Computed values

At the r²SCAN level, a (10-10) slab of vanadium nickel germanide VNi5Ge3 (space group P6_3/mcm) shows a work function φ of 4.77 eV.
At the r²SCAN level, La2IrI2 (space group Amm2) (no spin) shows a formation energy per atom of -1.25 eV per atom.
According to HSE06 (on a learned potential's structures, which DFT didn't relax again where its forces were small, with any size correction from that potential's own relaxations, and in HSE06's lattice), the sodium calcium yttrium oxide Na3CaY3O7 (space group R3) (ion: Cu, by: interstitial, directions: 1) has a copper interstitial migration energy along the most favorable pathway (HSE06) of 0.72 eV.
At the r²SCAN level, MAX-phase GaSc2C shows a net spin moment of 0.00 μB per atom.